Formula, System, Theory, Change in the cation's energy on relaxing from the neutral's geometry [eV], Change in the anion's energy on relaxing from the neutral's geometry [eV]
gaseous NF2, name: nitrogen difluoride, ωB97M-V//ωB97X-D3(BJ), -0.54, -0.58